First-principles data

Crystal; Symmetry; System; Theory; Remark; Mean size of an atom's magnetic moment [μB]; Largest size of an atom's magnetic moment [μB]
cubic CoSi; P2₁3, cubic; randomly distributed B_Si substitutional defects, defect site fraction 6.2/100 overall, 12% on Si sites, spin-polarized with FM initial guess; r2SCAN on PBEsol geometries; this functional tends to overestimate metals' moments; 0.11; 0.77